DFT results

Task: estimate the RPBE result for Co/Ni(100) (single adatom).
Answer: distance to the closest Ni atom at the transition state for the easiest surface hop 2.22 angstrom, vertical distance above the clean surface's outermost atom at the saddle of the minimum-barrier hop 1.72 angstrom, Bader charge at the saddle point for the most favorable hop 0.17 e and adatom spin moment magnitude (Hirshfeld) at the lowest-barrier hopping saddle point 2.23 μ_B